| Compound | Case | Functional | Remark | Result |
|---|---|---|---|---|
| metathesis reaction MoF<sub>6</sub> + SiH<sub>2</sub>Cl<sub>2</sub> → MoClF<sub>5</sub> + SiH<sub>2</sub>ClF in the gas phase | - | CCSD(T)//ωB97X-D3(BJ) | not checked against measurements; its basis overbinds saddles with such heavy atoms, so the barrier is probably too low | activation enthalpy at 298 K (from separated reactants, singlet path) 104.4 kJ/mol |
| gas-phase protolysis Ir(acac)(CO)2 + CH3OH → Ir(CH3O)(CO)2 + Hacac | Hacac: acetylacetone (enol), acac: acetylacetonate | PBE0-D3(BJ)//ωB97X-D3(BJ) | the same calculation in ωB97M-V missed its lab check on activation energies; the saddle lies below the separated products | activation enthalpy at 298 K (from separated reactants, singlet path) 64.7 kJ/mol |
| gas-phase oxidative addition Ir(MeCp) + NH3 → IrH(MeCp)(NH2) | - | PBE0-D3(BJ)//ωB97X-D3(BJ) | the same calculation in ωB97M-V missed its lab check on activation energies; strong spin-orbit coupling is left out | activation enthalpy at 298 K (from separated reactants, triplet path) -78.6 kJ/mol |
| the gas-phase addition Nb((CH3)3CN)(N(CH3)2)3 + HCl → Nb((CH3)3CNH)(N(CH3)2)3Cl | - | PW6B95-D3(BJ)//ωB97X-D3(BJ) | not checked against measurements | activation enthalpy at 298 K (from separated reactants, singlet path) -35.4 kJ/mol |
| gas-phase reaction SeH(OEt) → SeH(OH) + C2H4 | - | CCSD(T)//PBE0-D3(BJ) | not checked against measurements | activation enthalpy at 298 K (one step) 246.4 kJ/mol |
| gas-phase reaction Si(CH3)3(OCH3) + Si(NH2)(OSiH3)3 → Si(CH3)3(NHSi(OSiH3)3) + CH3OH | second reactant: a molecular model of an amino group on oxide; surface modeled: silicon oxynitride | PBE0-D3(BJ)//ωB97X-D3(BJ) | not checked against measurements | activation enthalpy at 298 K (from separated reactants, singlet path) 128.7 kJ/mol |
| gas-phase reaction C6H5NH2 + SiH(NH2)3 → H2 + Si(NH2)3(NHC6H5) | second reactant: a molecular model of a hydride on nitride; surface modeled: silicon nitride | PBE0-D3(BJ)//ωB97X-D3(BJ) | not checked against measurements | activation enthalpy at 298 K (from separated reactants, singlet path) 124.8 kJ/mol |
| gas-phase ligand exchange between MoOF<sub>4</sub> and SiH<sub>3</sub>N(CH<sub>3</sub>)<sub>2</sub> to form MoO(N(CH<sub>3</sub>)<sub>2</sub>)F<sub>3</sub> and SiH<sub>3</sub>F | - | PW6B95-D3(BJ)//ωB97X-D3(BJ) (ωB97X-V for some structures) | not checked against measurements | activation enthalpy at 298 K (from separated reactants, singlet path) -25.5 kJ/mol |
| the gas-phase oxidative addition CoCp(CO) + NH3 → CoH(NH2)Cp(CO) | - | ωB97M-V//ωB97X-D3(BJ) | this method missed its lab check on activation energies | activation enthalpy at 298 K (from separated reactants, triplet path) 132.3 kJ/mol |
| gas-phase reaction Zr(N(CH3)2)3Cp → Zr(CH3NCH2)(N(CH3)2)Cp + HN(CH3)2 | - | rev-vdW-DF2//PBE0-D3(BJ) | the same calculation in ωB97M-V missed its lab check on main-group barriers; the saddle lies below the separated products | activation enthalpy at 298 K (one step) 109.2 kJ/mol |
| reaction of SiCl<sub>4</sub> with SiH<sub>4</sub> to form SiH<sub>3</sub>SiCl<sub>3</sub> and HCl in the gas phase | - | ωB97M-V//ωB97X-D3(BJ) | not checked against measurements | activation enthalpy at 298 K (from separated reactants, singlet path) 272.6 kJ/mol |
| the gas-phase reaction C6H5NH2 + Si(O)(OSiH3)2 → Si(OH)(OSiH3)2(NHC6H5) | second reactant: a molecular model of a silanone, which is an Si=O; surface modeled: silica | r2SCAN-D4//ωB97X-D3(BJ) | not checked against measurements | activation enthalpy at 298 K (from separated reactants, singlet path) -92.9 kJ/mol |
| the gas-phase reaction TeH(vinyl) → Te + C2H4 | - | CCSD(T)//PBE0-D3(BJ) | not checked against measurements; the products need a change of spin | activation enthalpy at 298 K (one step) 128.8 kJ/mol |
| gas-phase reaction AlHI2 → AlI + HI | - | RPBE//PBE0-D3(BJ) | the same calculation in ωB97M-V missed its lab check on main-group barriers | activation enthalpy at 298 K (one step) 196.6 kJ/mol |
| gas-phase reaction SnH3(iBu) → SnH2 + isobutane | - | ωB97M-V//PBE0-D3(BJ) | not checked against measurements | activation enthalpy at 298 K (one step) 234.2 kJ/mol; Gibbs energy of activation at 298 K and 1 bar (one step) 233 kJ/mol; Gibbs energy of activation at 500 K and 1 bar (one step) 233 kJ/mol; Gibbs energy of activation at 700 K and 1 bar (one step) 233 kJ/mol |
| the gas-phase ligand exchange SiH3N(CH3)2 + Zn(C2H5)2 → SiH3CH2CH3 + Zn(N(CH3)2)(C2H5) | - | PBE0-D3(BJ)//ωB97X-D3(BJ) | not checked against measurements | activation enthalpy at 298 K (from separated reactants, singlet path) 58.2 kJ/mol |